DFT results

Calculations on Fe(NH3)2C2O4 in C2/c, No. 15 with r2SCAN+U+rVV10 (remark: without LO-TO splitting) yield an ω_max(Γ) of 3487 1/cm.
With r²SCAN, we obtain for tetragonal molybdenum disilicide a plasma energy ħω_p of 2.3 eV, an rms Fermi velocity of 0.63 ×10⁶ m/s, a logarithmic moment ωln of the Eliashberg function of 29 meV, a ħω̄_2 of 36 meV, an Eliashberg function moment 2∫ω α²F(ω) dω of 100 meV² and a median phonon energy weighted by α²F(ω)/ω of 34 meV.
With r²SCAN, we obtain for D03 Cu3Sn a Raman shift of the strongest line of 130 1/cm.
Calculations on electrons in TeSe2 in R-3m with r2SCAN with spin–orbit coupling (remark: The undoped crystal's own electrons and holes change the coefficient by 10 μV/K or more up to 10¹⁸ per cm³ at 300 K, up to 10¹⁹ at 600 K and up to 10¹⁹ at 900 K, and the second set's often at heavier doping and lower temperature too. Those values hang on the gap, and on giving electrons and holes the same relaxation time. r2SCAN usually makes a gap too narrow. HSE06 gives these bands a gap of 0.21 eV) yield a peak thermoelectric power factor per relaxation time at 300 K of 2.5 ×10¹⁰ W/(m K² s), a peak thermoelectric power factor per relaxation time at 600 K of 11 ×10¹⁰ W/(m K² s) and a peak thermoelectric power factor per relaxation time at 900 K of 21 ×10¹⁰ W/(m K² s).